{"formula": "Lu2SCl4", "sg": "C2/c", "xc": "r2SCAN", "bulk modulus B_0 [GPa]": 14}
{"formula": "Ni3P2", "sg": "I4/mmm", "xc": "r2SCAN", "bulk modulus B_0 [GPa]": 166}
{"formula": "CuGaSiTe₄", "sg": "I4̄", "xc": "r2SCAN+rVV10", "bulk modulus B_0 [GPa]": 39}
{"formula": "NbReO₆", "sg": "P2₁", "xc": "r2SCAN+rVV10", "bulk modulus B_0 [GPa]": 75}
{"formula": "LaHf₂N₃", "sg": "Immm", "xc": "PBEsol", "bulk modulus B_0 [GPa]": 194}
{"formula": "LiMgMnIn₁₂Ga₂As₁₆", "sg": "C2", "xc": "r2SCAN+rVV10", "bulk modulus B_0 [GPa]": 60}
{"formula": "Nd₃Mn₄Sn₄", "sg": "Immm", "xc": "r2SCAN", "bulk modulus B_0 [GPa]": 70}
{"formula": "Ca₇Mn₈SbTe₈O₄₈", "sg": "P1", "xc": "r2SCAN+U", "bulk modulus B_0 [GPa]": 115}
{"formula": "NaLaZr₂O₆", "sg": "Pmc2₁", "xc": "r2SCAN", "bulk modulus B_0 [GPa]": 141}
{"formula": "Sr₂PtGe", "sg": "Amm2", "xc": "r2SCAN+rVV10", "bulk modulus B_0 [GPa]": 48}
{"formula": "RbCaReO₅", "sg": "Cmcm", "xc": "r2SCAN", "bulk modulus B_0 [GPa]": 24}
{"formula": "Tl₂YSb₄O₁₂Cl", "sg": "Cm", "xc": "r2SCAN+rVV10", "bulk modulus B_0 [GPa]": 147}
{"formula": "RbZr₆Cl₇", "sg": "P3", "xc": "r2SCAN+rVV10", "bulk modulus B_0 [GPa]": 28}
{"formula": "MnFeCo₂", "sg": "P4/mmm", "xc": "r2SCAN", "bulk modulus B_0 [GPa]": 190}
{"formula": "Ba3V6O17(O2)", "sg": "P1", "xc": "r2SCAN", "bulk modulus B_0 [GPa]": 54}
{"formula": "NaLiMgSiTe₄", "sg": "Pc", "xc": "r2SCAN+rVV10", "bulk modulus B_0 [GPa]": 25}